Simulation summary

We ran optB88-vdW//rev-vdW-DF2 on the reaction Mo(PhEt)2* → Mo(cyclo[C(CHCH3)CHCHCHCHCH])(PhEt)* + H* on Mo(110) (PhEt: ethylbenzene) (remark: this method puts whole depositions too far uphill) and found that its reaction energy (each species adsorbed separately) is -3.21 eV. We ran r2SCAN on V_In in bixbyite In₂O₃ (at the In site with 6 O neighbors (average distance 2.18 Å), spin moment 1 μB in the -2 charge state and 0 μB in the -3 charge state, with the -2 charge state in a metastable structure) (remark: one charge is never the lowest (negative U); the host also self-traps holes; such barriers missed their lab check, and real ones can be far lower) and found that its Marcus capture barrier (hole capture at charge -3) is 0.36 eV. When the gas-phase dissociative electron attachment e⁻ + Ga(acac)2 → Ga(acac) + acac⁻ (acac: acetylacetonato) is calculated with PBE0-D3(BJ)//ωB97X-D3(BJ) (remark: not checked against measurements), the thermochemical threshold energy at 0 K is -0.70 eV. When the gas-phase reaction ZnMe(SiH3) → Zn(SiH3) + Me is calculated with a collision-limit estimate on CCSD(T)//PBE0-D3(BJ) (remark: not checked against measurements), the log10 of an upper bound on the high-pressure rate constant in s⁻¹ (200 °C) is -16.5, the log10 of an upper bound on the high-pressure rate constant in s⁻¹ (300 °C) is -10.5 and the log10 of an upper bound on the high-pressure rate constant in s⁻¹ (400 °C) is -6.3.